DFT results

W$_{2}$SeS$_{2}$Te (Cm, No. 8) (-0.5% uniaxial strain along [001]) was studied in HSE06, where its calculated band gap equals 0.9 eV.